First-principles data

harmonic transition-state theory on RPBE//rev-vdW-DF2 gives CH₃NCH₂* → CH₃NCH* + H* on Al/Cu-terminated θ-CuAl₂(101) a log10 of the forward rate constant in s⁻¹ (200 °C) of 5.1, a log10 of the forward rate constant in s⁻¹ (300 °C) of 6.7, a log10 of the forward rate constant in s⁻¹ (400 °C) of 7.8, a log10 of the backward rate constant in s⁻¹ (300 °C, per site at unit coverages) of 6.9 and a log10 of the reaction probability per collision from the gas (300 °C) of -5.9.

r2SCAN with HSE06 band edges gives Bi at the Sc position in ScAl₇N₈ in Cm, #8 (ordered alloy, elemental reference states for all atomic chemical potentials) (remark: not checked against measurements) a formation energy with Fermi level in mid gap of 7.47 eV and a most stable charge with Fermi level in mid gap of 1 e.

RPBE//r2SCAN+rVV10 gives the reaction Et* → CH2=CH2* + H* (ligand's decomposition on a metal; following C2H6 → Et* + H) on bare Ta(110) (1.23 nm² cell) an activation barrier of 0.32 eV and a reverse barrier of 0.74 eV.

rev-vdW-DF2 predicts that an ordered monolayer of the amine C4H11N (R-NH2 → RNH2*, R = butyl) on bare (110) surface of NiAl (4.33 molecules per square nanometre, with 1 in the computational cell) (remark: this kind of calculation missed its lab check) has a monolayer thickness (from the uncoated surface's top atom to the molecules', not counting H) of 5.9 Å.

DD-PBE0 on HSE06 geometries gives Mo at the Zr position in monoclinic ZrO₂ in P2₁/c, #14 (charge +1, spin 1/2, about C1 symmetry, nucleus: Zr with 7 O at 2.05 to 2.27 Å, 3.43 Å from the atom with the most spin) (remark: not checked against measurements) a quadrupole coupling eQVzz/h of ⁹¹Zr of -26.7 MHz.

PBE0-D3(BJ)//ωB97X-D3(BJ) gives the exchange reaction BHBr₂(g) + SiH₄(g) → BH₂Br(g) + SiH₃Br(g) (remark: not checked against measurements) an activation enthalpy at 298 K (from separated reactants, singlet path) of 53.1 kJ/mol.

one-shot HSE06 on r2SCAN+rVV10 orbitals and geometries gives a free-standing (001) slab of polar orthorhombic (Pca21) Hf₀.₅Zr₀.₅O₂ with 6 cation layers (polar axis ∥ c, alternating Hf/Zr planes, 3 H₂O added per face per 26 Å², +/− faces from as-cut P) (remark: not checked against measurements; the film left that phase as it relaxed, and what it became depends on the search; some molecules are loosely bound and turn easily; sensitive to the arrangement of H; the k-mesh can miss a band edge) an ionisation energy (polarization's negative face) of 5.81 eV, an electron affinity (polarization's positive face) of 1.61 eV, an electron affinity (polarization's negative face) of 0.75 eV and a computed band gap (counting any surface states) of 5.06 eV.

r2SCAN ΔSCF on r2SCAN+rVV10 geometries predicts that a C atom (bonded to 3 H and Pt; C-Pt 2.06 Å; one of 2 alike) of intact adsorbed Pt(MeCp)Me3 on bare GaAs(110) (coverage 0.74 per nm²) (remark: not checked against measurements; partly dissociated, with a bond stretched by over 18%) has an initial-state part of the C 1s shift (relative to C bonded to 3 H and Pt in gaseous Pt(MeCp)Me3) of 0.71 eV.

HSE06 hybrid DFT predicts that Co at the B position in zinc-blende BN (spin-1/2 center with charge +1, near-Cs symmetry) has a net spin on all the B atoms of 0.03 electrons, a net spin on all the Co atoms of 0.85 electrons and a net spin on all the N atoms of 0.12 electrons.

HSE06 ΔSCF on r2SCAN+rVV10 geometries gives a surface O atom (bonded to H and Zn, and to Hf of the adsorbate; donating an H bond to O; 0.5 Å above the adsorbate-free surface's top heavy atom; one of 2 alike) beside intact adsorbed HfCp(NMe2)3 on (0001) face of wurtzite-structure ZnO after hydroxylation, carrying 5.6 OH bridges per nm² (surface concentration Γ = 0.92 nm⁻²) (remark: its lab check passed, but had no case like this; the slab has an unscreened polarization field; partly dissociated, with a bond stretched by over 18%; the slab's own field lowers the top's lines by roughly 0.2 eV against the substrate's; a bond of the surface opens) a core-level O 1s binding energy (from the vacuum level of the adsorbate-free surface, calibrated to one measured line) of 533.64 eV and a core-level O 1s binding-energy shift (relative to the substrate's own line) of 0.52 eV.

r2SCAN on HSE06 geometries gives Nb at the Al position in α-Al₂O₃ in R3̄c, #167 (charge 0, spin 1, about C3 symmetry, nucleus: Al with 6 O at 1.84 to 1.97 Å, 2.86 Å from the atom with the most spin, mean of 3 alike) (remark: the isotropic part lacks core polarization) an isotropic ²⁷Al hyperfine coupling a of 1.55 MHz and an axial ²⁷Al hyperfine coupling b (A∥ = a + 2b) of 0.67 MHz.

PBEsol on r2SCAN geometries predicts that Ga diffusion by exchange with a vacancy in IrO₂ in P4₂/mnm, #136 (on the Ir sublattice, in a pair with one Ir vacancy) (remark: not checked against measurements) has a solute-vacancy binding energy (positive if they attract) of -0.01 eV.